DFT results

Ti2VC3 (space group Immm) was studied in HISS, where its lowest zone-center optical phonon frequency (negative if imaginary) equals 233.4 cm⁻¹.